Computed values

lutetium phosphate (LuPO₄) (P6₂22, hexagonal) by PBEsol → conduction-band effective mass 0.52 m_0
Nb1 S4 Ta1 (P-3m1, trigonal) by optB88-vdW (remark: doubtful) → mean density of states in a window of roughly ±0.4 eV centred on E_F 0.652 states/eV per atom
ZrMoRuAu (F-43m), at 2 GPa by SCAN → mean density of states in a window of roughly ±0.2 eV centred on E_F 1.140 states/eV per atom, mean Fermi velocity ⟨v_F⟩ 2.301 10⁵ m/s
Dy9 Fe2 P4 (P4/mbm, tetragonal) by PBE → cell volume per atom 22 Å³/atom
Ge3Si3N8 (C2), -3% uniaxial strain along [001] by PBEsol → E_strain 5.894 meV per atom, stress along the uniaxial loading direction (positive for tension) -5.910 GPa
α-germanium selenide by rev-vdW-DF2 → energy relative to the rock-salt phase 0.73 meV per atom
InVP2I2 (P-6m2), +0.5% biaxial strain in the (0001) plane by PBE+D3(BJ) → mean density of states in a window of roughly ±0.2 eV centred on E_F 0.461 states/eV per atom, E_strain 0.461 meV per atom, avg. in-plane stress (+ = tension) 0.644 GPa
PbRu3O8 (C2/m), -3% uniaxial strain along [001], other dimensions held by r2SCAN → computed energy band gap 0.0 eV
HfTi2Nb2N5 (R-3m), +2.4% uniaxial strain along [11-20] by PBEsol → mean density of states in a window of roughly ±0.2 eV centred on E_F 0.374 states/eV per atom, E_strain 7.057 meV per atom, stress along the uniaxial loading direction (positive for tension) 8.640 GPa
Au1 Cu1 Sn2 (P-3m1, trigonal), +2.4% [0001] uniaxial strain by r²SCAN+D3(BJ) → mean density of states in a window of roughly ±0.2 eV centred on E_F 0.309 states/eV per atom, mean Fermi velocity ⟨v_F⟩ 11.99 10⁵ m/s
YNbO4 (P-4m2) by AM05 → harmonic mean of the directional hole effective masses 1.386 m_0
Cd2 S1 Te1 (P3m1, trigonal), +3% (0001) biaxial strain, out-of-plane dimension fixed by Stillinger-Weber (force field) (remark: without LO-TO splitting) → highest Γ-point phonon frequency 328 cm⁻¹